First-principles data

Crystal	Symmetry	System	Theory	Remark	Result
(110)-oriented B3 BeTe surface	-	5.9 Å film	HSE06@PBE	-	ionization potential 5.79 eV
Ta$_{6}$In$_{5}$	P6$_{3}$/mmc	neutral vacancy on the In sublattice ($\mathrm{V_{In}}$) (next to 9 Ta), 44-atom cell	PBE	-	average DOS within approximately ±0.4 eV of the Fermi level 0.620 states/eV per atom
(11$\bar{2}$0)-oriented Al$_{2}$NP surface	P3m1	8.7 Å film	PBE	-	surface energy γ 0.29 J/m^2
ZrTiMoN3	Pm	-	MACE-MPA-0 (machine-learned potential)	-	bulk modulus K 247 GPa
Ga2NP	P3m1	Ge substituting for P, 1 in 9	LDA	doubtful: it includes the strain energy of another functional's geometry	substitution energy 1.53 eV
Cd$_{2}$ZnSeTe$_{2}$	P3m1	-	WC	doubtful: it includes the strain energy of another functional's geometry	ΔE$_{f}$ -0.37 eV/atom
zinc blende SiSn	-	neutral vacancy on the Sn sublattice ($\mathrm{V_{Sn}}$), 32-atom cell, Sn-rich	PBEsol	-	formation energy 3.50 eV
Ti$_{2}$CTe$_{2}$	I4/mmm	2D form, 3 layers	rVV10	-	work function 4.67 eV